| crystal | space group | case | theory | average electron effective mass [mₑ] |
|---|---|---|---|---|
| YScAl₂N₄ | No. 25 | -2.25% biaxial strain in the (100) plane | PW91 | 0.35 |
| Cu2GaAlO4 | P-3m1 | - | vdW-DF-C09 | 0.49 |